PET-MAD-S 1.6 (machine-learned potential) predicts that HgPbSe2 (I-42d, no. 122) has a heat of formation of -0.3 eV/atom. HSE06+D3(BJ) predicts that PtVSe3Te (Cm, no. 8) ((100) plane strained biaxially by +3%) has a calculated electronic band gap of 0.0 eV. MACE-MPA-0 (machine-learned potential) predicts that CoMgO2 (P4/mmm, no. 123) (remark: not the ground state) has a bulk modulus of 139 GPa. vdW-DF-cx predicts that SbOBr (P4/nmm, no. 129) (remark: doubtful: it relaxed to a cell whose proportions differ from the given one's by over 8%) has a directionally averaged hole effective mass (harmonic mean) of 0.714 m_e.